Computed values

* Na2TaNbO6 (space group R3): r²SCAN me* 0.64 m0
* LaYIn2O6 (space group P3m1): GGA-PBEsol me* 0.32 m0
* SnSi2O6 (space group C222): GGA-PBE me* 0.61 m0
* CdZn4S5 (space group P3m1), -1% biaxial strain in the (0001) plane: GGA-PBE me* 0.21 m0
* beta-silicon nitride, -1.6% uniaxial strain along [0001]: GGA-PBE (remark: doubtful) me* 0.87 m0; vs expt.: Si3N4 (amorphous): electron mass = 0.5 m_e (film, approximate value)
* CdMg4S3Se2 (space group R3m): GGA-PBEsol me* 0.21 m0
* wurtzite cadmium selenide (space group P63mc): PW91 me* 0.05 m0; vs expt.: electron mass = 0.13 m_e (wurtzite, 300 K)
* In2GaAlO6 (space group R3): GGA-PBEsol me* 0.21 m0